First-principles data

Al3 N1 P1 Sb1 (P3m1, trigonal), [11-20] axis strained uniaxially by +1.5% by GGA-PBEsol => lattice parameter a 3.675 Å, lattice constant c 9.665 Å, density 3.603 g/cm3, average distance from each atom to its closest neighbor 2.173 Å, shortest bond length from Al to its first coordination sphere 1.863 Å, largest Al–ligand distance in the first coordination shell 2.379 Å